DFT results

r2SCAN meta-GGA run on MgY2LaC (space group No. 123) finished: atomic volume = 26.6 Å^3/atom
r²SCAN with HSE06 band edges run on UK2O4 (space group No. 139), Sm(U) (remark: 4f levels left out) finished: (−2/−3) triple acceptor level below the conduction band = 0.79 eV
r²SCAN+rVV10 run on BiBr2Cl (space group C2/m) finished: F_vib(50 K) = 17 meV atom⁻¹, F_vib(100 K) = 7 meV atom⁻¹, F_vib(200 K) = -25 meV atom⁻¹, F_vib(298 K) = -70 meV atom⁻¹, F_vib(600 K) = -251 meV atom⁻¹, F_vib(1000 K) = -551 meV atom⁻¹
r²SCAN+rVV10 run on orthorhombic Zn2SnO4(100) [spinel (110)]/orthorhombic BaAu2P4(001) finished: interfacial work of separation = 1.26 J/m^2, minimum interfacial distance = 2.41 Å, interface dipole = 2.19 eV
r2SCAN meta-GGA run on BaNi/a-SiO2 (remark: a learned potential made the glass; the effective work function missed its lab check) finished: unrelaxed W_sep = 1.372 J/m^2
r2SCAN meta-GGA run on Cs2B12H12 (space group No. 202), T/K = 300 finished: lattice thermal conductivity = 1.2 W m-1 K-1, κ_lat without phonon-isotope scattering = 1.2 W m-1 K-1, phonon thermal conductivity for a grain size of 100 nm = 0.81 W m-1 K-1, lattice thermal diffusivity (D_lat) = 1.0 mm²/s, Cv-weighted anharmonic phonon linewidth as % of frequency = 2.2
r2SCAN meta-GGA run on Zn3AuSc4 (space group No. 123), gold-197 Mössbauer spectra finished: quadrupole splitting (QS) at the Au site = 0.10 mm/s, electric field gradient Vzz at Au = 0.99 ×10²¹ V/m², ηQ(Au) = 0.00
r²SCAN with HSE06 band edges run on pseudowollastonite (CaSiO3) (space group C2/c), O vacancy, site 8f at 0.15 0.15 0.19 (remark: further charges may be stable) finished: (+2/+1) double donor level above the valence band = 2.12 eV, (+2/+1) double donor level below the conduction band = 4.42 eV
r2SCAN meta-GGA run on GaIrCa (space group No. 62) finished: electric field gradient Vzz at Ir = 11.4 ×10²¹ V/m², ηQ(Ir) = 0.62
r²SCAN+rVV10 run on orthorhombic CoGe2(110)/tetragonal ZnSiAs2(101) (remark: this method failed a lab check: work of separation) finished: interfacial work of separation = 1.65 J/m^2
r²SCAN with HSE06 band edges run on Ca2Al2Hf2O9 (space group Pbcn), Al on Hf's site, in the growth that favours it most finished: defect formation energy at mid-gap = 0.14 eV
r²SCAN with spin–orbit coupling run on GaMn2Hf2 (space group No. 127) finished: magnetocrystalline anisotropy energy per unit volume = -0.87 MJ/m³, magnetocrystalline anisotropy energy = -0.23 meV per magnetic atom
r²SCAN with spin–orbit coupling run on Y2CoIr4P3 (space group P-4m2) finished: local orbital moment on Y for spin quantisation along the c axis = -0.008 μB, Y orbital moment for magnetization along the a axis = -0.005 μB
DD-RSH-CAM run on hexagonal antiperovskite Ba3SbN (space group No. 194), Sb(i) finished: (+2/+1) double donor level above the valence band = 0.04 eV, (+2/+1) double donor level below the conduction band = 1.46 eV, (+1/−1) transition level above the valence band = 0.49 eV, (+1/−1) transition level below the conduction band = 1.01 eV
r2SCAN meta-GGA run on CrMgB4 (space group No. 55) finished: antiferromagnetic ordering temperature = 149 K
r²SCAN with spin–orbit coupling run on ordered W0.5Mo0.5Se1.5S0.5 (space group No. 187), n-type carriers (remark: The undoped crystal's own electrons and holes change the coefficient by 10 μV/K or more up to 10¹⁸ per cm³ at 600 K and up to 10¹⁹ at 900 K, and the second set's often at heavier doping and lower temperature too. Those values hang on the gap, and on giving electrons and holes the same relaxation time. r2SCAN usually makes a gap too narrow. HSE06 gives these bands a gap of 0.79 eV) finished: maximum power factor divided by relaxation time at 300 K with a Seebeck coefficient magnitude of at least 100 μV/K = 4.2 ×10¹⁰ W/(m K² s), maximum power factor divided by relaxation time at 600 K with a Seebeck coefficient magnitude of at least 100 μV/K = 8.3 ×10¹⁰ W/(m K² s)